Within r2SCAN+rVV10//rev-vdW-DF2, AlClI3 adsorbed on Al/Rh-terminated RhAl(110) (remark: the same calculation in rev-vdW-DF2 missed its lab check; some starts fell apart, so it may be short-lived) is found to have a formation energy (against Al(s), HCl(g), HI(g) and H2(g)) of -7.19 eV. Ta(CH3O) on Al-terminated Al3Ta(110) was studied in rev-vdW-DF2 (remark: this method missed its lab check), where its formation energy (against Ta(s), CH4(g), H2O(g) and H2(g)) equals 1.18 eV.